Simulation summary

At the rev-vdW-DF2//r2SCAN+rVV10 level, the etch step (*Si)3Si• + HF(g) → (*Si)3SiF + H(g) (the dangling bond taking F from HF) on Si(111) with one F on each top Si atom (1.15 nm² slab cell) (remark: not checked against measurements) shows a reaction energy (from the separated reactants to the separated products) of 0.38 eV. According to transition-state theory on r2SCAN+rVV10, RuO4 adsorbed on a full inhibitor layer of bis(dimethylamino)dimethylsilane (bound by SiMe2(NMe2)2 → SiC6H17N2* + ½ H2; 1.9 per nm²) on clean Ru(0001) (in-plane cell area 1.57 nm²) (remark: not checked against measurements; the adsorbed precursor is ionized, so this holds only at about one per cell; with estimated vibrations) has a Arrhenius activation energy of molecular desorption (250 °C) of 1.46 eV, a log10 of the prefactor of molecular desorption in s⁻¹ (250 °C) of 15.4, a log10 of the rate constant of molecular desorption in s⁻¹ (150 °C) of -2.1, a log10 of the rate constant of molecular desorption in s⁻¹ (250 °C) of 1.3 and a log10 of the rate constant of molecular desorption in s⁻¹ (350 °C) of 3.5. According to r2SCAN+rVV10, wurtzite AlN co-doped with Mg (6.25% of cation sites) and W (2.08% of cation sites) (zero pressure, one Al44Mg3WN48 SQS, single-domain state) (remark: not checked against measurements) has a piezoelectric constant e33 of 1.67 C/m², a piezoelectric constant e31 of -0.61 C/m², a piezoelectric constant e15 of -0.29 C/m² and a piezoelectric constant e31,f of a clamped film of -1.14 C/m². At the r2SCAN+rVV10 level, adsorbed SiF4 on unpassivated Ge(100) with a p(2×2) buckled-dimer reconstruction (coverage 0.78 × 10¹⁴ cm⁻², molecular state) shows a deformation energy of the surface of 0.00 eV, a deformation energy of the adsorbate of 0.00 eV, an interaction energy of the deformed adsorbate and surface of -0.31 eV, a nonlocal dispersion term of the adsorption energy of -0.17 eV, a zero-point energy change on adsorption of 0.01 eV and a highest harmonic wavenumber of the adsorbate of 1021 cm-1.